crystal, symmetry, case, method, remark, result, observed
ordered Sc₀.₅In₀.₂₅Al₀.₁₂₅Ga₀.₁₂₅N, "Fmm2, no. 42", -, mBJ, doubtful, hole mass (harmonic mean over directions) 0.673 m_e, -
ordered Mo₀.₅W₀.₅Se₁.₅Te₀.₅, -, two-dimensional crystal, r²SCAN, doubtful, electron affinity 3.58 eV, -
cadmium magnesium sulfide (Cd₂MgS₃), "P3m1, no. 156", "(112̄0)-oriented surface, slab thickness = 8.2 Å", TPSS, doubtful: it includes the strain energy of another functional's geometry, surface energy 0.40 J/m2, -
rock-salt lead monoselenide(1 1 0) surface, -, slab thickness = 8.7 Å, r²SCAN, -, electron affinity 3.53 eV, PbSe (Fm-3m): electron affinity = 4.2 eV